With r2SCAN+rVV10, we obtain for the band of the O-H stretch of weakly hydrogen-bonded OH bonded to Si (one mode per cell) at the reacting site before the step O-H* + InMe3 → O-InMe2* + CH4 on α-cristobalite SiO2(101) surface with 4.9 single silanol groups per nm² (simulation cell of 1.6 nm²) (remark: such values missed their lab check in r2SCAN+rVV10) a harmonic vibrational frequency of 3697 cm^-1 and a harmonic frequency of the deuterated isotopologue (D replacing H) of 2693 cm^-1. With r2SCAN+rVV10, we obtain for the band of the antisymmetric C-H stretch of CH3 bonded to Si (6 modes per cell) at the reacting site after the step Si-H* + SiMe3(NMe2) → Si-SiMe3* + HNMe2 on H-terminated 4H-SiC(0001) (one H per surface Si atom) (simulation cell of 1.0 nm²) (remark: the product may have lower forms) a mean harmonic wavenumber weighted by IR intensity of 3101 cm^-1, an anharmonic vibrational frequency in the Morse approximation of 2973 cm^-1 and a harmonic frequency of the deuterated isotopologue (D replacing H) of 2291 cm^-1. Calculations on the band of the wag of NH2 bonded to Hf and Si (the 2nd highest in wavenumber of 3 such; one mode per cell) at the reacting site before the step N-HfCl3* + NH3 → N-HfCl2(NH2)* + HCl (earlier: HfCl4 binds at N-H and loses Cl as HCl) on (0001)-oriented β-Si3N4 with 6.0 NH2 and 6.0 NH surface species per nm² (simulation cell of 1.5 nm²) with rev-vdW-DF2 (remark: such values missed their lab check in r2SCAN+rVV10) yield a harmonic vibrational frequency of 894 cm^-1. Calculations on the band of the Si-H stretch of SiH bonded to Ge and two Si (one mode per cell) at the reacting site after the step SiH2Cl2(g) → SiH2Cl* + Cl* (at two bonded surface atoms (bare Ge and bare Ge)) on otherwise H-saturated Si(110) surface (simulation cell of 1.3 nm²) with rev-vdW-DF2 (remark: the product may have lower forms) yield a harmonic vibrational frequency of 2094 cm^-1. Calculations on O_i-H_i in α-aluminum(III) oxide (charge +1, C1 symmetry, local vibrational mode: the 3rd highest of 4, a bend or wag of H across its bond to O) with r²SCAN yield a harmonic frequency of 1219 cm^-1, a harmonic vibrational frequency (80-site supercell, single k-point) of 1220 cm^-1, a harmonic wavenumber with deuterium substituted for the hydrogen atom of the defect of 920 cm^-1 and a harmonic vibrational frequency with ¹⁸O substituted for ¹⁶O at an O site 1.05 Å from the defect H atom of 1216 cm^-1. Calculations on the band of the bend of OH bonded to Ge (3 modes per cell) at the reacting site before the step O-H* + Hf(NEtMe)4 → O-Hf(NEtMe)3* + HNEtMe on OH/H-terminated Ge(100)-(2×1) (one of each per dimer, all OH on the same side of the dimer row) (simulation cell of 1.3 nm²) with rev-vdW-DF2 yield a mean harmonic wavenumber weighted by IR intensity of 913 cm^-1. Calculations on N on Ga's site in wurtzite GaN (P63mc) (charge 0, C3v symmetry, local vibrational mode: the 4th highest of 4 found about its light atoms, 2-fold degenerate, in a phonon gap) with r²SCAN (remark: its lab check passed, but had no case like this; the structure may be metastable in r2SCAN; further local modes may be missing; may depend on the cell's size and k-points) yield a harmonic frequency of 368 cm^-1 and a harmonic LVM frequency (defect nitrogen as ¹⁵N instead of ¹⁴N) of 365 cm^-1. With GGA-PBEsol, we obtain for the band of the O-H stretch of OH bonded to Hf (one mode per cell) at the reacting site before the step OH* + aniline → NHPh* + H2O on hydroxylated monoclinic HfO2(-111), with 2.3 terminal OH and 2.3 bridging OH per nm² (1.3 nm² cell) (remark: such values missed their lab check in r2SCAN+rVV10) a harmonic vibrational frequency of 3704 cm^-1. Calculations on gaseous GeFCl (name: chlorofluorogermylene) with ωB97X-D3(BJ) yield a harmonic vibrational wavenumber (mode 1 of 3, in increasing order) of 214 cm^-1, a harmonic vibrational wavenumber (mode 2 of 3, in increasing order) of 414 cm^-1 and a harmonic vibrational wavenumber (mode 3 of 3, in increasing order) of 680 cm^-1. Calculations on gaseous MoClBr2⁻ (quintet, anion of: dibromochloromolybdenum) with ωB97X-D3(BJ) yield a harmonic vibrational wavenumber (mode 1 of 6, in increasing order) of 17 cm^-1, a harmonic vibrational wavenumber (mode 2 of 6, in increasing order) of 66 cm^-1, a harmonic vibrational wavenumber (mode 3 of 6, in increasing order) of 77 cm^-1, a harmonic vibrational wavenumber (mode 4 of 6, in increasing order) of 214 cm^-1, a harmonic vibrational wavenumber (mode 5 of 6, in increasing order) of 265 cm^-1 and a harmonic vibrational wavenumber (mode 6 of 6, in increasing order) of 324 cm^-1. Calculations on gaseous InI2⁺ (singlet, cation of: indium diiodide) with ωB97X-D3(BJ) yield a harmonic vibrational wavenumber (mode 1 of 4, in increasing order) of 56 cm^-1, a harmonic vibrational wavenumber (mode 2 of 4, in increasing order) of 59 cm^-1, a harmonic vibrational wavenumber (mode 3 of 4, in increasing order) of 183 cm^-1 and a harmonic vibrational wavenumber (mode 4 of 4, in increasing order) of 332 cm^-1. Calculations on the point defect H_i in AlAs (aluminium arsenide) (charge +1, Cs but nearly C3v symmetry, local vibrational mode: the 6th highest of 6, in a phonon gap) with r²SCAN (remark: its lab check passed, but had no case like this) yield a harmonic frequency of 242 cm^-1.